Simulation summary

We ran r2SCAN+rVV10 on the reaction O-H* + O-Ta(OEt)4* → (O)2Ta(OEt)3* + EtOH (later ligand exchange; following O-H* + Ta(OEt)5 → O-Ta(OEt)4* + EtOH; the grafted Ta is bonded to one O and one OH of the surface) on amorphous SiO2 surface with 4.1 OH groups per square nanometer (cell area 1.45 nm²) (remark: one patch of a glass that a learned potential made) and found that its TS bond length of the new H-O bond is 1.28 angstrom, its TS bond length of the scissile O-H bond is 1.15 angstrom, its TS bond length of the scissile Ta-O bond is 2.17 angstrom and its lower limit on νi of the TS imaginary mode is 604 cm^-1.